First-principles data

According to harmonic transition-state theory on RPBE//rev-vdW-DF2, the reaction MoCp(CO)2(NO)* + H* → Mo(CO)2(NO)* + CpH* on Mo(321) (remark: only an estimate, as no saddle converged; further bonds break past the saddle) has a common logarithm of the rate constant of the forward reaction in s⁻¹ per site, at 200 °C and unit coverages of -2.8, a common logarithm of the rate constant of the forward reaction in s⁻¹ per site, at 300 °C and unit coverages of 0.1, a common logarithm of the rate constant of the forward reaction in s⁻¹ per site, at 400 °C and unit coverages of 2.2 and a log10 of the reverse rate constant in s⁻¹ at 300 °C, per site at unit coverages of 2.4. At the r²SCAN+rVV10 level, the band of the Si-O stretch of O bonded to two Al and Si (one mode per cell) at the reacting site after the step O-H* + SiCl4 → O-SiCl3* + HCl on hydroxylated α-Al2O3(0001) (15.3 bridging OH/nm²) (1.4 nm² cell) (remark: such values missed their lab check in r2SCAN+rVV10; the product may have lower forms) shows a harmonic normal-mode frequency of 1028 cm⁻¹ and a ν̃_harm with H replaced by ²H of 1027 cm⁻¹. At the DFT-LDA level, polar orthorhombic (Pca21) HfO2 with Si on 3.12% of the cation sites and Ti on 3.12% of the cation sites (stress-free, one quasi-random Hf30SiTiO64 cell, single domain, axis 1 the long one and 3 along the polarization as counted from fluorite) (remark: not checked against measurements) shows an elastic stiffness C11 of 362 GPa, an elastic stiffness C22 of 389 GPa, an elastic stiffness C33 of 396 GPa, an elastic stiffness C23 of 134 GPa, an elastic stiffness C13 of 114 GPa and an elastic stiffness C12 of 134 GPa. According to DFT (r2SCAN), an O atom (of a hydroxyl; neighbours Zn at 2.11 Å (which has 4 O), In at 2.28 Å (5 O), In at 2.48 Å (5 O); H at 0.982 Å; 0.98 Å from the defect) at interstitial H (charge +1; as a hydroxyl; nearest metals In at 2.5 Å, Zn at 2.7 Å, In at 2.8 Å, Ga at 2.9 Å and In at 3.1 Å) in amorphous In-Ga-Zn-O (In:Ga:Zn = 2:1:2) (remark: not checked against measurements; a learned potential made the glass; without the cell's charged background, about 0.2 eV higher per unit of positive charge; with the core hole its sign may differ) has an initial-state chemical shift of the O 1s binding energy from its mean in the defect-free film of 0.78 eV and an initial-state contribution to the O 1s binding energy shift, referenced to the same atom with no defect present of 0.93 eV. According to r²SCAN on HSE06 geometries, Zn on a lattice site paired with Ge on a lattice site in Si (charge 0, spin 1, about Cs symmetry, nucleus: Si with 1 Zn at 2.33 Å and 3 Si at 2.34 Å, 3.98 Å from the atom with the most spin) (remark: the ground state is unsure) has a spin-up minus spin-down electron count in the atom's Voronoi cell of 0.012 electrons. According to DFT (r2SCAN), a Zn atom (bonded to 5 O at 1.90 to 2.47 Å) in amorphous In-Ga-Zn-O (In:Ga:Zn = 2:2:1) (defect-free, quenched sample 6) (remark: such values missed their lab check; a learned potential made the glass; the sign means little, as η is near 1) has a ⁶⁷Zn C_Q of 31.1 MHz and a η (EFG) of 0.93. At the r²SCAN on r²SCAN+rVV10 geometries level, an unsupported 8-cation-layer HfO2 (100) slab cleaved from the tetragonal P42/nmc phase (indexed on a 3.6 × 3.6 × 5.2 Å cell, with 1 × (O replaced by 2 F) on each face per 37 Å² cell) (remark: not checked against measurements; it may have no barrier to the lower form; only metastable) shows a surface energy (mean of both faces, relative to the crystal and free HF and H2O at 0 K) of 0.37 J m⁻², a ΔE vs. bulk m-phase (P21/c) and free HF and H2O at 0 K of 253.4 meV per cation and an absolute difference in E_vac between the top and bottom surfaces of 0.64 eV. At the DFT (r2SCAN) level, an O atom (bonded to 3 In and 1 Zn; 2.65 Å from the defect) at an O vacancy holding two H (charge 0; as two H on metals; the missing O was bonded to 3 In and 1 Ga; nearest metals Ga at 1.9 Å, In at 2.3 Å, In at 2.3 Å, In at 2.4 Å and In at 3.5 Å) in amorphous In-Ga-Zn-O (In:Ga:Zn = 5:1:3) (remark: not checked against measurements; a learned potential made the glass; with the core hole its sign may differ) shows an initial-state chemical shift of the O 1s binding energy from its mean in the defect-free film of 0.06 eV and an initial-state contribution to the O 1s binding energy shift, referenced to the same atom with no defect present of 0.13 eV. At the harmonic transition-state theory on optB88-vdW//rev-vdW-DF2 level, HCOOH(ads) → COOH(ads) + H(ads) on the Ru(10-11) surface (remark: the same calculation in rev-vdW-DF2 missed its lab check on barriers) shows a log10(k_f/s⁻¹) at 200 °C of 12.5, a log10(k_f/s⁻¹) at 300 °C of 12.7, a log10(k_f/s⁻¹) at 400 °C of 12.8, a log10 of the reverse rate constant in s⁻¹ at 300 °C, per site at unit coverages of 5.0 and a log10 of the fraction of gas-phase collisions with the surface that lead to reaction at 300 °C of 0.0. According to PBE0-D3(BJ)//ωB97X-D3(BJ), dissociative electron capture by gaseous W(CO)4(NH3) to form the W(CO)3(NH3)⁻ anion and neutral CO (remark: not checked against measurements) has an E_th (thermochemical, 0 K) of 0.91 eV. According to rev-vdW-DF2, H2 adsorbed on Al-terminated θ-CuAl2(001) precovered with 2.7 (Cp) per nm² (1.83 nm² cell) (remark: this method missed its lab check on clean surfaces; the clean surface's cell may differ in width) has a shift in adsorption energy vs. the clean surface (positive if weaker) of -0.03 eV. According to r²SCAN+rVV10, a free-standing (100) slab of polar orthorhombic (Pca21) ZrO2 with 6 cation layers (polar axis c, 1×2 cell, bare, doped with 2 Gd for Zr and 1 O vacancy per 51 Å² cell, dopants in the second cation layer) (remark: not checked against measurements; the doped film is only metastable) has an energy to dissolve cubic bixbyite Gd2O3 in the host and precipitate monoclinic ZrO2 of 0.520 eV per Gd and a doping-induced change in the vacuum level difference (dopant-side surface minus opposite surface) of -0.40 eV.